DFT results

Within r2SCAN, a 4H-SiC channel with an a-Ti0.7Mg0.3O1.7 dielectric (remark: a learned potential made the glass) is found to have an insulator density of 3.322 g/cm³ and an insulator's optical permittivity of 4.204.